{"formula": "La2PtN2", "sg": "#139", "xc": "r2SCAN", "single-crystal elastic constant C11 [GPa]": 205, "single-crystal elastic constant C12 [GPa]": 74.7, "single-crystal elastic constant C13 [GPa]": 77.1, "single-crystal elastic constant C33 [GPa]": 289, "single-crystal elastic constant C44 [GPa]": 39.0, "single-crystal elastic constant C66 [GPa]": 63.1}